Simulation summary

## fragmentation of adsorbed CH3CH into CH3 and CH adspecies on Al-terminated NiAl(100)
harmonic transition-state theory on r2SCAN+rVV10//rev-vdW-DF2 results
remark: the same calculation in rev-vdW-DF2 missed its lab check on barriers
base-10 logarithm of the forward reaction rate constant in s⁻¹ at 200 °C: -7.2
base-10 logarithm of the forward reaction rate constant in s⁻¹ at 300 °C: -3.5
base-10 logarithm of the forward reaction rate constant in s⁻¹ at 400 °C: -1.0
base-10 logarithm of the per-site reverse rate constant in s⁻¹ at 300 °C and unit coverages: -9.9

## the reaction Co(iPr-amd)2* → Co(iPr-amd)* + iPr-amd* on Co/Si-terminated CoSi(100) precovered with 10.2 H per nm², 1.56 nm² cell, iPr-amd: N,N'-diisopropylacetamidinate
harmonic transition-state theory on rev-vdW-DF2 results
remark: this method missed its lab check on clean surfaces' barriers; close to its periodic image, so may depend on the cell's size; only an estimate, as no saddle converged; may be too fast, as any rise to the separated fragments isn't counted
base-10 logarithm of the forward reaction rate constant in s⁻¹ at 200 °C: 12.0
base-10 logarithm of the forward reaction rate constant in s⁻¹ at 300 °C: 12.4
base-10 logarithm of the forward reaction rate constant in s⁻¹ at 400 °C: 12.6

## elementary step HCOOH* → HCOO* + H* on O-covered Ru(0001) with 5.9 preadsorbed O atoms per nm², simulation cell of 1.02 nm² in the surface plane
harmonic transition-state theory on rev-vdW-DF2 results
remark: this method missed its lab check on clean surfaces' barriers
base-10 logarithm of the forward reaction rate constant in s⁻¹ at 200 °C: 8.9
base-10 logarithm of the forward reaction rate constant in s⁻¹ at 300 °C: 9.7
base-10 logarithm of the forward reaction rate constant in s⁻¹ at 400 °C: 10.3
base-10 logarithm of the per-site reverse rate constant in s⁻¹ at 300 °C and unit coverages: 5.5

## the reaction IrH(PF3)4* → Ir(PF3)4* + H* on Ir(111) precovered with 3.7 N per nm², 1.61 nm² cell
harmonic transition-state theory on RPBE//rev-vdW-DF2 results
remark: an adsorbed state may be short-lived; the barrier may be too low, as DFT didn't follow the whole path; the reactant is unbound in this method, so this means little
base-10 logarithm of the forward reaction rate constant in s⁻¹ at 200 °C: -0.4
base-10 logarithm of the forward reaction rate constant in s⁻¹ at 300 °C: 1.8
base-10 logarithm of the forward reaction rate constant in s⁻¹ at 400 °C: 3.3